Calculated properties

We ran HSE06 hybrid DFT on Be on Al's site next to Y on Al's site in wurtzite AlN (P63mc) (charge 0, spin 1/2, about C1 symmetry, nucleus: N with 1 Be at 1.83 Å, 2 Al at 1.92 to 1.94 Å and 1 Y at 2.19 Å, with the most spin) and found that its ¹⁴N isotropic hyperfine coupling constant is 34.2 MHz, its ¹⁴N dipolar HFCC A<sub>dip</sub> (A∥ = A<sub>iso</sub> + 2A_dip) is 32.6 MHz, its quadrupolar coupling constant C<sub>Q</sub> for nitrogen-14 is 4.69 MHz, its EFG asymmetry parameter η is 0.08, its atomic spin population (Voronoi partitioning) is 0.686 electrons and its s-projected spin magnetization within the atom's PAW sphere is 0.021 electrons.